Compound, Symmetry, Case, Method, Remark, Result
Si-I, -, "(Au_{Si}–Na_{i}) defect complex, total spin moment of 1 μB in the +1 charge state and 0 μB in the 0 charge state", HSE06 hybrid DFT, the spin is unsure; such energies were too low in their lab check, "vertical emission energy for radiative capture of an electron by the defect in charge state +1 0.74 eV; vertical optical transition energy for electron ionization at q = 0 0.98 eV; Eem^vert (h⁺ capture, initial q = 0) 0.16 eV; E_opt (vertical), hole photoionization to the valence band from charge +1 0.40 eV"
α-Al2O3(0001) bearing 15.3 bridging OH per nm² (hydroxylated), -, "reaction O-H* + (O)2GaEt* → (O)3Ga* + C2H6 (later ligand exchange; following O-H* + GaEt3 → O-GaEt2* + C2H6 and then O-H* + O-GaEt2* → (O)2GaEt* + C2H6; the grafted Ga is bonded to two O and one OH of the surface), in-plane supercell area of 1.37 nm²", HSE06-D3(BJ)//r²SCAN+rVV10, not checked against measurements, "E(separated products) − E(initial state) 0.52 eV; reaction energy to the adsorbed products, before desorption 0.32 eV; ΔE_des (gaseous product) 0.21 eV"
an adatom of Si on free-standing monolayer 1T-HfS2, -, -, dielectric-dependent range-separated hybrid r²SCAN, such values missed their lab check, acceptor ionization energy (0/−) 2.87 eV; (0/−) defect level below the bottom of the conduction band 0.19 eV; (0/-1) charge transition level relative to the vacuum level -4.63 eV
alpha-CaF2, -, "interstitial Cr (Cr_{i}) diffusion, path: the lowest for long-range travel, charge +1", HSE06 hybrid DFT, depends on the cell's size; the supercell may bias an open shell's anisotropy; not checked against measurements, "minimum ∂Em/∂ε_biax over orientations, (001) plane, tensile strain positive -127 meV/%; dE_m/dε for in-plane biaxial strain, (001) plane (ε > 0 in tension, max. over orientations) -92 meV/%; minimum strain derivative of the migration barrier over orientations, uniaxial stress along [110] (tensile strain positive) -127 meV/%; maximum strain derivative of the migration barrier over orientations, uniaxial stress along [110] (tensile strain positive) 80 meV/%"
gaseous Mg(OH)(dmap), -, name: (1-dimethylamino-2-propoxo)(hydroxo)magnesium, binary-encounter-Bethe (BEB) theory on Hartree-Fock orbitals with an ωB97M-V threshold, not checked against measurements, electron energy at the ionization cross section maximum 80 eV
pre-reaction complex of the gas-phase protonolysis MoOCl3 + CH3CH(CH3)OH → MoO(CH3CH(CH3)O)Cl2 + HCl, -, spin doublet, ωB97M-V//ωB97X-D3(BJ), not checked against measurements, ΔH_298 with respect to the isolated reactants -112.3 kJ/mol
hydroxylated rutile SnO2(110) with terminal OH groups at 4.7 per nm² and bridging OH groups at 4.7 per nm², -, "C atom (in C2H6GaO; bonded to 3 H and C) of the adsorbed product of the step O-GaEt2* + H2O → O-GaEt(OH)* + C2H6 (earlier: GaEt3 binds at O-H and loses Et as C2H6), 0.78 nm⁻² coverage", r²SCAN ΔSCF on r²SCAN+rVV10 geometries, not checked against measurements; the product may have lower forms, C 1s binding energy shift relative to C bonded to 3 H and C in gas-phase GaEt3 -0.52 eV; initial-state part of the C 1s shift (relative to C bonded to 3 H and C in gaseous GaEt3) 0.39 eV; final-state (screening) component of the C 1s core-level shift relative to C bonded to 3 H and one C neighbour in gaseous triethylgallium -0.91 eV
amorphous Ga-Zn-O with Ga:Zn = 1:5, -, "Zn atom (bonded to 5 O; 3.78 Å from the defect) at an O vacancy holding two H (charge 0; as two H on metals; the missing O was bonded to 4 Zn; nearest metals Zn at 2.0 Å, Zn at 2.1 Å, Zn at 2.4 Å, Zn at 2.8 Å and Zn at 2.9 Å)", r2SCAN meta-GGA, not checked against measurements; a learned potential made the glass; includes a lasting rearrangement of the glass; with the core hole its sign may differ, "Zn 1s binding energy shift without final-state effects, relative to the Zn average in the defect-free film -0.17 eV; initial-state ΔBE(Zn 1s) vs. the same atom without the defect 0.21 eV"
tungsten nitride WN, #221, Na_{W} defect, optB86b-vdW on r²SCAN geometries, not checked against measurements, solution energy of Na relative to bulk Na and bulk W 3.58 eV
reaction Rh(CH2CHCHCH2)(Cp)* → Rh(CH2CHCHCH2)* + (Cp)* on Rh(211) precovered with 7.3 CO per nm², -, in-plane cell area 1.78 nm², harmonic transition-state theory on RPBE//rev-vdW-DF2, "DFT didn't follow the whole path; may be too fast, as any rise to the separated fragments isn't counted", "log10 k_fwd (s⁻¹) at 200 °C -7.4; log10 k_fwd (s⁻¹) at 300 °C -3.8; log10 k_fwd (s⁻¹) at 400 °C -1.3; log10 of the reactive sticking coefficient at 300 °C, neglecting site blocking by the layer -22.4"
a free-standing (100) film of 6 cation layers cut from β (C2/m) Ga2O3, -, "indexed on a 12.2 × 3.0 × 5.8 Å cell, 2×1 cell, bare, doped with 1 Al for Ga per 35 Å² cell, dopants in the second cation layer", r²SCAN+rVV10, this method missed its lab check, ΔE_seg vs. mid-slab site (< 0 if segregation is favored) 0.006 eV per Al
reaction Cr(CO)5(OH2)⁺(g) → Cr(CO)4(OH2)⁺(g) + CO(g), -, -, ωB97M-V//ωB97X-D3(BJ), not checked against measurements; far from the other functionals; the double hybrid and the other functionals disagree; a ground state's spin is unsure, dissociation energy D_0 0.97 eV